Computed values

transition-state theory on r²SCAN+rVV10 predicts that the reaction C3H9Si* + H2 → C3H10Si + H* at a full inhibitor layer of (diethylamino)trimethylsilane (bound by SiMe3(NEt2) + H* → SiC3H9* + C4H11N; 2.8 per nm²) on a-SiO2 slab with 4.1 surface OH per nm² (supercell area 1.45 nm², p_gas = 10 Pa) (remark: this method missed its lab check on layers' densities and losses; one patch of a glass that a learned potential made; the slab has a lower form) has a Arrhenius activation energy of the reaction from the adsorbed state (250 °C) of 2.45 eV, a log10 of the prefactor of the reaction from the adsorbed state in s⁻¹ (250 °C) of 9.0, a log10 of the rate constant of the reaction from the adsorbed state in s⁻¹ (250 °C) of -14.6, a log10 of the reverse rate constant in s⁻¹ (250 °C) of -3.0 and a log10 of the reaction probability per collision (250 °C) of -26.3.